Computed values

| Compound | System | Theory | Remark | Reacting Ru-S distance at the transition state [Å] | Reacting Ru-C distance at the transition state [Å] |
|---|---|---|---|---|---|
| bare TiN(100) | reaction [C6H5S]* + Ru(tmm)(CO)3 → [C6H5S]Ru(tmm)(CO)2* + CO (Ru(tmm)(CO)3 = tricarbonyl(trimethylenemethane)ruthenium) at a full inhibitor layer of benzenethiol (bound by PhSH → C6H5S* + ½ H2; 2.8 per nm²), less one molecule per cell,, 1.78 nm² cell | r2SCAN+rVV10 | an unconfirmed saddle | 3.23 | 2.97 |